Crystal & Symmetry & System & Functional & Remark & Result \\
\hline
FrAuS (francium gold sulfide) & #63 & - & r²SCAN & - & mean high-frequency relative permittivity 4.136; long-wavelength index of refraction (isotropic average) 2.034 \\
Cs2MoO2S2 & C2/c & -2.4% biaxial strain in the (001) plane & r²SCAN & without LO-TO splitting & highest Γ-point phonon frequency 887 cm^-1 \\
BKO4Ti & #82 & - & HSE06+BSE & - & binding energy of the lowest zero-momentum exciton 1.772 eV; energy of the first bright exciton 4.309 eV; n_BSE(589 nm) 1.836 \\
ordered Rb1.5K0.5Te & #115 & - & GGA-PBEsol & - & orientationally averaged effective hole mass (harmonic average) 2.196 mₑ; Hill-averaged shear modulus GH 5.86 GPa; Young's modulus (Voigt–Reuss–Hill average) 15.30 GPa; elastic constant C11 20.75 GPa; elastic constant C12 9.70 GPa \\
GeHg2Te4 & #82 & +1.12% shear, axes [001] and [100] & vdW-DF3-opt1 & - & total energy per atom referenced to zero strain 0.227 meV per atom; tangential stress 0.207 GPa \\
Ca3SSe2 & #71 & - & r²SCAN & - & density 3.419 g cm⁻³; mean nearest-neighbour distance 2.903 Å; a-axis length 4.137 Å; unit-cell edge length b 5.862 Å; length of lattice vector c 12.43 Å; mean distance between the calcium site and the 6 closest atoms 2.929 Å \\
intermetallic RuPtRhAl3 & #38 & - & BEEF-vdW & - & ΔHf -0.7 eV atom⁻¹ \\
HLiTe & #40 & - & PBE0 & without LO-TO splitting & highest Γ-point phonon frequency 2111 cm^-1 \\
YZn3Cu2 & Cmmm & - & HSE & - & electronic density of states near the Fermi level (within about 0.2 eV) 0.399 states/eV per atom \\
As2Hf2Se & #164 & - & PET-MAD-S 1.6 (machine-learned potential) & - & volume 23 Å³/atom \\
SrTaN2 (strontium tantalum nitride) & #166 & - & AM05 & - & volume 13 Å³/atom \\
intermetallic Zr6CuGa & #200 & - & SevenNet-l3i5 (machine-learned potential) & - & frequency of the lowest Γ-point optical mode (negative values denote imaginary frequencies) 74.88 cm^-1 \\
intermetallic HfZn2 & #164 & - & vdW-DF3-opt2 & - & electronic density of states near the Fermi level (within about 0.2 eV) 0.368 states/eV per atom \\
L21 MnNi2Sb & - & - & GGA-PBEsol & - & calculated bandgap 0.0 eV \\
PtAu & P4/nmm & - & GGA-PBEsol & - & bulk resistivity × MFP, basal plane 6.945 10⁻¹⁶ Ω m²; product of resistivity and electron mean free path along the c direction 11.02 10⁻¹⁶ Ω m² \\
CdHg3STe3 & #38 & +1.6% equibiaxial strain in (001) & Stillinger-Weber (force field) & - & total energy per atom referenced to zero strain 2.934 meV per atom; mean in-plane normal stress in the tension-positive convention 0.912 GPa \\